Calculated properties

| Compound | Symmetry | Theory | Result |
|---|---|---|---|
| CaAuBi2 | P4/nmm | r2SCAN+rVV10 | electronic density of states N(E_F) with SO coupling 0.39 per eV per atom |
| hexagonal CaAu2Sn | P6_3/mmc | DFT (r2SCAN) | electronic density of states N(E_F) with SO coupling 0.47 per eV per atom |
| Ta5Nb6Pd | Immm | DFT (r2SCAN) | electronic density of states N(E_F) with SO coupling 0.97 per eV per atom |
| tetragonal Ag2CuGeTe4 | I-4 | r2SCAN+rVV10 | electronic density of states N(E_F) with SO coupling 0.57 per eV per atom |
| Nb8Sn2Ge | C2/m | DFT (r2SCAN) | electronic density of states N(E_F) with SO coupling 0.66 per eV per atom |
| orthorhombic TlPb3S4 | Pmmm | r2SCAN+rVV10 | electronic density of states N(E_F) with SO coupling 0.23 per eV per atom |
| rhombohedral As10Te3 | R-3m | r2SCAN+rVV10 | electronic density of states N(E_F) with SO coupling 0.09 per eV per atom |
| Sc2TaFe | Imm2 | DFT (r2SCAN) | electronic density of states N(E_F) with SO coupling 0.67 per eV per atom; cohesive energy E_c including the spin-orbit interaction 4.95 eV/atom |